We ran DFT-r2SCAN on InGa2Al2Sb5 (I-4m2, No. 119) (remark: without LO-TO splitting) and found that its highest zone-center phonon frequency is 333 cm-1.
When LaPtIn3 (I4mm) (-1% biaxial strain in the (001) plane) is calculated with PET-OMAD-S (machine-learned potential) (remark: without LO-TO splitting), the highest zone-center phonon frequency is 190 cm-1.
We ran DFT (LDA) on ScGaN2 (R-3m) (on the lattice of ScInN2) and found that its hole mass (harmonic mean over directions) is 0.595 m_e.
When LuIn2GaN4 (P3m1, No. 156) is calculated with DFT-r2SCAN, the hole mass (harmonic mean over directions) is 0.629 m_e.
We ran rSCAN on KAgSiF6 (P312) (on the lattice of RbAgSiF6) and found that its theoretical band gap is 3.83 eV.
When Ba4Zn (I4/m, No. 87) is calculated with r2SCAN+SOC, the density of states within about 0.2 eV of the Fermi level is 1.140 states/eV per atom.
When LiYPdSn (F-43m, No. 216) is calculated with DFT-HSE06, the theoretical band gap is 0.47 eV.
We ran rMS-RPBEl on HgTaPd (P4/nmm, No. 129) (at the lattice parameters of HgHfPd) and found that its density of states within about 0.2 eV of the Fermi level is 0.695 states/eV per atom.